Simulation summary

According to r2SCAN on r2SCAN+rVV10 geometries, reacted O3 (turned into CH3O3 (with CH3 from the slab, on Si)) on OSiMe3- and OH-terminated amorphous SiO2 (2.1 and 2.1 per nm², respectively) (adsorbed at a surface density of 0.69 × 10¹⁴ per cm²) (remark: one small patch, and a learned potential made the glass; the surface is metastable, as it has a lower form; other products may be lower) has a vacuum-level shift upon adsorption (vs. the adsorbate-free surface) of 0.34 eV.
According to PBEsol on r2SCAN geometries, one impact of a neutral 50 eV Ar atom on structurally rearranged model of a-Si3N4 with F and NH species (incident at 55° from the normal, on a line that passes 0.90 Å from H 0.7 Å above the top and 0.89 Å from N at the top, slab at 0 K, at the moment of the greatest force on the projectile) (remark: not checked against measurements; one trajectory, not a mean; a learned potential made the glass) has a potential energy change ΔE_pot from the resting slab and far-off projectile of 13.20 eV.
At the RPBE on r2SCAN geometries level, Nb at the Ni position in Ni3Si (Pm-3m, cubic) (chemical potentials bounded by the elemental phases or spontaneous vacancy formation, competing compounds not considered) (remark: not checked against measurements) shows a defect formation energy of dissolved Nb, Ni-rich chemical potentials, bulk Nb reference of 1.01 eV and a defect formation energy of dissolved Nb, Si-rich chemical potentials, bulk Nb reference of 0.44 eV.
At the HSE06 on r2SCAN geometries level, P-doped InGaZnO4 (R3m, 11.1% of In sites substituted, 1.4×10²¹ cm⁻³) (crystalline, Ga and Zn in distinct layers, ordered neutral dopants, lattice constants fixed at pristine r2SCAN values, dopant site symmetry m, SOC neglected) (remark: not checked against measurements; another form is close in energy, and other methods may prefer it) shows a shift on doping of the fourth-lowest level into which the valence band edge splits of 0.118 eV and a spectral weight of the fourth-lowest level into which the valence band edge splits of 15 %.
According to HSE06-D3(BJ)//r2SCAN+rVV10, the etch step (*C)3SiH + Cl(g) → (*C)3Si• + HCl(g) (Cl• taking H) on H-terminated 4H-SiC(0001) (one H per surface Si atom) (0.98 nm² surface cell) (remark: on the hexagonally stacked one of this polytype's two terraces) has a calculated E_gap (thin slab, incl. surface states, before reaction) of 3.44 eV, a highest occupied orbital energy of the initial slab on the absolute vacuum scale of -6.51 eV, a position of the slab's lowest empty level prior to reaction, with the vacuum level set to zero of -3.07 eV, a calculated E_g (thin slab with surface states, after the step, any gaseous product desorbed) of 2.21 eV, a slab HOMO energy vs. vacuum after reaction, with any gas-phase product removed of -5.64 eV and a lowest unoccupied energy level of the slab relative to vacuum after the reaction step and removal of any gaseous product of -3.43 eV.
At the r2SCAN level, 3C-SiC (F-43m) with Zn on 6.25% of the C sites (3.0×10²¹ cm⁻³) (periodic array of neutral dopants, at the undoped r2SCAN lattice, no spin-orbit coupling) (remark: not checked against measurements; the valence band edge is ill-defined) shows a calculated mean energy of the second-lowest majority-spin impurity band in the gap above the valence band edge of 1.24 eV, a calculated bottom of the second-lowest in-gap impurity band in the majority-spin channel, referenced to the valence band maximum of 0.88 eV, a calculated maximum energy of the second-lowest majority-spin in-gap impurity band above the VBM of 1.62 eV, a filling of the second-lowest majority-spin impurity band in the gap of 100 %, a Zn-projected weight of the second-lowest majority-spin impurity band within the bandgap of 28 % and a fraction of the second-lowest majority-spin in-gap impurity band localized on the neighbors of Zn of 27 %.
According to r2SCAN, Ti at the Zr position complexed with interstitial F in monoclinic ZrO2 (lowest formation energy configuration for each q) (remark: not checked against measurements) has a lowest principal value of the defect elastic dipole, q = -1, Fermi energy at the valence-band maximum (expansion positive) of -6.5 eV, a middle principal elastic dipole moment at charge -1, Fermi level at VBM (sign convention: positive expands the crystal) of -3.9 eV and a highest principal component of the elastic dipole tensor, P_max (charge state -1, Fermi level at the valence band maximum, positive for expansion of the host) of 0.2 eV.
According to rev-vdW-DF2, the reaction 5 Ti(C6H6)2(g) + 3 SiH3CH3(g) → Ti5Si3(s) + 10 C6H6(g) + 3/2 C2H4(g) + 6 H2(g) (remark: this method missed its lab check, putting depositions too far uphill) has an electronic energy of reaction of -3.43 eV, a Gibbs free energy of reaction at 200 °C and 1 bar partial pressure of each gas of -9.33 eV, a Gibbs free energy of reaction at 300 °C and 1 bar partial pressure of each gas of -10.47 eV and a Gibbs free energy of reaction at 400 °C and 1 bar partial pressure of each gas of -11.62 eV.
According to harmonic transition-state theory on RPBE//rev-vdW-DF2, the reaction Ru(dmbd)(CO)3* → Ru(CO)3* + dmbd* on Al/Ru-terminated RuAl(110) (dmbd: 2,3-dimethylbutadiene) (remark: only an estimate, as no saddle converged) has a log10 of the rate constant of the forward reaction in s⁻¹ at 200 °C of 2.0, a log10 of the rate constant of the forward reaction in s⁻¹ at 300 °C of 4.1, a log10 of the rate constant of the forward reaction in s⁻¹ at 400 °C of 5.6, a log10(k_rev/s⁻¹) at 300 °C, per site at unit coverages of -6.7 and a log10 of the reactive sticking probability at 300 °C of -12.4.
According to r2SCAN+rVV10//rev-vdW-DF2, Ru(chd)(CO)3 adsorbed on Ru(10-15) (chd: 1,3-cyclohexadiene) (remark: the same calculation in rev-vdW-DF2 missed its lab check; some starts fell apart, so it may be short-lived) has an E_ad (negative = bound) of -5.06 eV and a formation energy w.r.t. Ru(s) + CH4(g) + H2O(g) + H2(g) of 8.53 eV.
At the LAK on r2SCAN geometries level, an In atom (bonded to 6 O; 3.34 Å from the defect) at an O vacancy holding one H (charge -1; as H on metal; the missing O was bonded to 2 In and 2 Zn; nearest metals Zn at 1.8 Å, In at 1.8 Å, Zn at 2.3 Å, In at 2.3 Å and Zn at 3.3 Å) in amorphous In-Zn-O with In:Zn = 2:1 (remark: such values missed their lab check, which had only other elements; a learned potential made the glass; the structure isn't a minimum in HSE06; it may ionize in a larger cell; metals trap two of the electrons, and in HSE06 such forms are almost never as stable as charge +1) shows a ¹¹⁵In NMR quadrupolar coupling parameter C_Q of -302 MHz.
At the rev-vdW-DF2 level, the splitting of surface-bound SiH3F into surface-bound SiH2F and one hydrogen adatom on the nickel/silicon-terminated (010) face of NiSi (b the shortest axis, c the longest) (remark: not checked against measurements; a bond is so stretched that an adsorbate may be little more than its pieces) shows a reaction energy with each species adsorbed separately of -0.61 eV.
According to harmonic transition-state theory on rev-vdW-DF2, the reaction Rh(MeCp)(chd)* → Rh(cyclo[C(CH2)CHCHCHCH])(chd)* + H* on Rh(100) (chd: 1,3-cyclohexadiene) (remark: this method missed its lab check on barriers; an adsorbate's ring lies on the surface, and has nearly left its metal) has a log10(k_rev/s⁻¹) at 300 °C, per site at unit coverages of -16.8.
According to r2SCAN molecular dynamics, one impact of a neutral 15 eV Ar atom on GaN(0001) carrying 3 Cl per 4 outermost Ga (normal incidence, aimed 0.1 Å from the highest atom (Cl), path passing 0.13 Å from Cl 2.1 Å above the top and 0.40 Å from Ga at the top, slab at 0 K, depth below the host's highest atom (negative above)) (remark: the total energy wasn't well conserved; one trajectory, not a mean) has a kinetic energy of the projectile at t = 1.3 fs of 15.02 eV, a kinetic energy of the projectile at t = 8.9 fs of 14.95 eV, a kinetic energy of the projectile at t = 16.6 fs of 13.97 eV, a kinetic energy of the projectile at t = 25.1 fs of 7.92 eV, a kinetic energy of the projectile at t = 29.7 fs of 3.23 eV and a kinetic energy of the projectile at t = 54.2 fs of 1.20 eV.
According to ωB97X-D3(BJ), the transition state of the gas-phase ligand metathesis of HfF4 with SiCl4 yielding HfClF3 and SiCl3F (singlet reaction channel) has a d(Si–F) of the forming bond of 1.74 angstrom and a MBO of the forming Si–F bond of 0.78.
According to binary-encounter-Bethe (BEB) theory on G0W0 levels//ωB97X-D3(BJ), gaseous YCl3(OH2) (name: aquatrichloroyttrium) (remark: not checked against measurements) has an electron-impact TICS at 100 eV of 16.6 Å², an electron-impact TICS at 200 eV of 12.9 Å², an electron-impact TICS at 500 eV of 7.44 Å² and an electron-impact TICS at 1000 eV of 4.48 Å².
At the DD-PBE0 on HSE06 geometries level, Ag at the Hf position in ordered Hf0.5Zr0.5O2 (Pc, monoclinic) (polar orthorhombic phase, Hf and Zr in alternate (001) planes, charge 0, spin 1/2, about C1 symmetry, nucleus: O with 2 Hf at 2.10 to 2.14 Å, 1 Zr at 2.19 Å and 1 O at 2.20 Å, 2.2 Å from the atom with the most spin) shows a ¹⁷O A_iso of -49.8 MHz, an axial component of the ¹⁷O hyperfine tensor, (A∥ − A_iso)/2 of -57.0 MHz, an oxygen-17 quadrupole coupling constant (QCC) of -4.75 MHz and a Voronoi spin population of the atom of 0.349 electrons.
According to r2SCAN, an In atom (bonded to 5 O; 3.02 Å from the defect) at interstitial H (charge +1; as a hydroxyl; nearest metals Zn at 2.4 Å, In at 2.6 Å, In at 2.7 Å, Zn at 2.9 Å and Zn at 3.0 Å) in non-crystalline In–Ga–Zn oxide with [In]:[Ga]:[Zn] = 1:1:2 (remark: not checked against measurements; a learned potential made the glass; without the cell's charged background, about 0.2 eV higher per unit of positive charge; with the core hole its sign may differ) has an In 1s BE shift (initial state only) vs. mean In BE of the defect-free film of 0.16 eV and an initial-state ΔBE(In 1s) vs. the same atom without the defect of 0.11 eV.
According to r2SCAN with semicore states, an O atom (bonded to 2 In and 1 Ga at 1.82 to 2.22 Å) in non-crystalline In–Ga–Zn oxide with [In]:[Ga]:[Zn] = 3:2:1 (non-defective cell, melt-quench realization 6) (remark: such values missed their lab check; a learned potential made the glass) has a NQCC C_Q for ¹⁷O of 5.60 MHz.
At the rev-vdW-DF2 level, CH3CH(CH3)OH(a) → CH3C(CH3)OH(a) + H(a) on the Mo(110) surface with a preadsorbed iodine density of 5.3 atoms/nm² (surface cell area 1.12 nm²) (remark: the layer rearranges into a higher form than its reference, and a lower one may exist) shows a d(C–H) at the transition state for the bond being cleaved of 1.79 angstrom, a TS imaginary mode frequency with a frozen slab (absolute value) of 673 cm-1, a q_ads(TS), net Bader charge of -0.38 e and a ZPE correction to the forward barrier of -0.21 eV.
According to HSE06 ΔSCF, an O atom (bonded to 3 Al at 1.73 to 1.86 Å; 3.0 Å from the defect's centre; 2.9 Å into the amorphous Al2O3 from the interface at the Ga face (0001) of GaN) at an O vacancy with added H (charge +1; 0.7 Å into the amorphous Al2O3 from the interface at the Ga face (0001) of GaN) in a stack of Al2O3 on (0001)-oriented GaN (remark: atoms' shifts narrowly missed their lab check; one small model of the interface; the glass has partly ordered) has an O 1s binding energy shift relative to the average inside the defect-free amorphous Al2O3 of -0.05 eV.
According to RPBE on rescaled r2SCAN geometries, a free-standing [110] nanowire (d = 0.65 nm) of Ta2Si (I4/mcm, tetragonal) (18 atoms/cell, cell formula Ta12Si6) (remark: not checked against measurements) has a formation energy per atom relative to the parent bulk crystal at 0 K of 1.622 eV atom⁻¹ and an excess energy per unit nominal surface area at 0 K of 2.58 J/m^2.
According to HISS, an O vacancy near the a-Al2O3/monolayer-MoS2 interface (within amorphous Al2O3 at 5.2 Å from interface 1, bonded neighbors of site: 3 Al, E_F − E_V(monolayer MoS2) = 0, vs. molecular O2) (remark: one site in one model; not checked against measurements) has a formation energy, charge state 0 of 6.63 eV.
At the r2SCAN ΔSCF on r2SCAN+rVV10 geometries level, an F atom (bonded to C, and to Ti of the surface; one of 2 alike) of intact adsorbed hexafluorobutadiene on clean anatase TiO2(101) (adsorbed at a surface density of 0.86 × 10¹⁴ per cm²) (remark: not checked against measurements; at best metastable, as a reacted form is lower) shows a ΔE_B(F 1s) relative to gas-phase C4F6, F bonded to C at 1.35 Å of -0.40 eV, an initial-state part of the F 1s shift (relative to F bonded to C in gaseous C4F6, F-C 1.35 Å) of 1.15 eV and a final-state (screening) part of the F 1s shift (relative to F bonded to C in gaseous C4F6, F-C 1.35 Å) of -1.55 eV.
According to PBE0-D3(BJ)/SMD//B3LYP-D4, the aqueous cleavage of the Ge-Si bond of GeH2-Si on an edge of a ten-atom cage cut from silicon and capped with H, as on a (100) face, with Si elsewhere (a cluster model of SiGe) by water (model with 3 extra explicit waters, reacting directly in pure water without forming an adduct) (remark: this method missed its lab check; the change with temperature is unreliable; rough, as its top isn't a saddle; ωB97M-V's barriers for Ge and SiGe are far above those from measured etch rates) has a common logarithm of the transition-state theory (TST) rate per bond per second in pure water at 80 °C of -14.6 and a common logarithm of the transition-state theory (TST) rate per bond per second in pure water at 160 °C of -11.0.
According to HISS + one-dimensional multiphonon theory with HSE06 coupling, Cd at the Ga position in β-Ga2O3 (C2/m, monoclinic) (Ga site surrounded by 6 O atoms averaging 2.00 Å away, m_tot(q = 0) = 1 μB, m_tot(q = -1) = 0 μB) (remark: the host also self-traps holes; from an extrapolated curve; near or past the s-wave limit, so it only shows fast capture; such values missed their lab check badly, and real capture can be far faster) has a direct non-radiative multiphonon capture cross-section for holes at 300 K, defect initially in charge state -1 of 3e-13 cm².
According to HSE06, N on O's site near the interface of Al2O3 on Al0.25Ga0.75N(0001) (4.7 Å into the amorphous Al2O3 from interface 1, the Ga face, (0001), of Al0.25Ga0.75N against Al2O3, at a site bonded to 3 Al) (remark: one site in one model) has a net spin moment, q = +1 of 0.00 μB, a d(N–O), shortest bond of the N atom, q = +1 of 1.523 angstrom and a partial charge of the nitrogen atom from intrinsic atomic orbitals, charge state +1 of -0.69 e.
At the PBEsol on HSE06 geometries level, Pd at the Hf position in monoclinic HfO2 (P21/c, monoclinic) (charge -1, spin 1/2, about C1 symmetry, nucleus: Hf with 7 O at 1.99 to 2.30 Å, 3.92 Å from the atom with the most spin) (remark: hardly checked against measurements for such a metal; the isotropic part lacks core polarization) shows an A_iso(¹⁷⁷Hf) of 9.77 MHz and an axial part (A∥ − A_iso)/2 of the ¹⁷⁷Hf hyperfine tensor of 1.29 MHz.
According to r2SCAN, mode I cleavage on (11-20) in TaLiO3 (R3c, rhombohedral) (LiNbO3-type, non-planar (corrugated) cut, the two halves interlocking by 0.72 Å, O-terminated on both sides) (remark: on a k-mesh that may miss the band edges) has a calculated E_g (rigid opening δ = 0.15 Å) of 4.14 eV, a calculated E_g (rigid opening δ = 0.3 Å) of 3.67 eV, a calculated E_g (rigid opening δ = 0.45 Å) of 3.24 eV, a calculated E_g (rigid opening δ = 0.6 Å) of 2.90 eV, a calculated E_g (rigid opening δ = 0.8 Å) of 2.60 eV and a calculated E_g (rigid opening δ = 1.05 Å) of 2.42 eV.
According to r2SCAN on PBEsol geometries, Ti60Al15N25 in the amorphous state (melted and then quenched) (remark: a learned potential made the glass) has an approximate Ti share of the PDOS at E_F of 96 %, an approximate Al share of the PDOS at E_F of 1 % and an approximate N share of the PDOS at E_F of 3 %.
According to r2SCAN, a freestanding (0001) thin film (t = 1.48 nm) of VSi2 (P6222, hexagonal) (7-layer slab at 300 K, current in the [10-10] direction) (remark: not checked against measurements; magnetic here, unlike the bulk, perhaps spuriously) has a width-normalised ballistic conductance for a chemical potential shift of -0.2 eV of 4.79 G₀/nm, a width-normalised ballistic conductance for a chemical potential shift of -0.1 eV of 5.40 G₀/nm, a width-normalised ballistic conductance for a chemical potential shift of +0.1 eV of 5.27 G₀/nm and a width-normalised ballistic conductance for a chemical potential shift of +0.2 eV of 5.96 G₀/nm.
At the LAK on r2SCAN geometries level, a Ga atom (neighbours O at 1.84, 1.90 and 1.91 Å; H at 1.62 Å; nearest metal Ga at 2.86 Å; 1.62 Å from the defect) at an O vacancy holding one H (charge 0; as H on metal; the missing O was bonded to 2 Ga and 1 Zn; nearest metals Ga at 1.7 Å, Ga at 1.9 Å, Zn at 2.0 Å, Zn at 3.1 Å and Ga at 3.3 Å) in amorphous Ga-Zn-O with Ga:Zn = 2:1 (remark: not checked against measurements; a learned potential made the glass; it may ionize in a larger cell; the isotropic part lacks core polarization; this form is never the stable one in HSE06) shows a ⁶⁹Ga isotropic hyperfine coupling constant of -130 MHz, a smallest-magnitude principal value of the ⁶⁹Ga hyperfine tensor of -111 MHz, a ⁶⁹Ga hyperfine principal value (intermediate in magnitude) of -139 MHz and a ⁶⁹Ga HFC tensor principal value of greatest magnitude of -140 MHz.